DFT results

When Ba3Al2Ge4 (C2/m) is calculated with DFT (r2SCAN), the imaginary part of the interband dielectric function at 3 eV is 19 and the imaginary part of the interband dielectric function at 5 eV is 7.4.
We ran r2SCAN+rVV10 on RbTh$_2$Se$_6$ (Immm) and found that its imaginary part of the interband dielectric function at 0.5 eV is 0.00, its imaginary part of the interband dielectric function at 0.75 eV is 0.00, its imaginary part of the interband dielectric function at 1 eV is 0.00, its imaginary part of the interband dielectric function at 1.25 eV is 0.00, its imaginary part of the interband dielectric function at 1.5 eV is 0.25 and its imaginary part of the interband dielectric function at 2 eV is 1.4.
When TaRuAu (I4mm) is calculated with DFT (r2SCAN), the imaginary part of the interband dielectric function at 0.5 eV is 12, the imaginary part of the interband dielectric function at 0.75 eV is 26, the imaginary part of the interband dielectric function at 1 eV is 32, the imaginary part of the interband dielectric function at 1.25 eV is 25, the imaginary part of the interband dielectric function at 1.5 eV is 20 and the imaginary part of the interband dielectric function at 2 eV is 24.
When Ti2Pd3Cu4 (C2/m) is calculated with DFT (r2SCAN), the imaginary part of the interband dielectric function at 0.5 eV is 32, the imaginary part of the interband dielectric function at 0.75 eV is 32, the imaginary part of the interband dielectric function at 1 eV is 30, the imaginary part of the interband dielectric function at 1.25 eV is 27, the imaginary part of the interband dielectric function at 1.5 eV is 29 and the imaginary part of the interband dielectric function at 2 eV is 25.